First-principles data

[HSE06] Ba2AcLaO4I2 (Pm), Amm2 order with 71% unlike pairs: energy relative to the Amm2 order with 53% unlike pairs = -11.16 meV/atom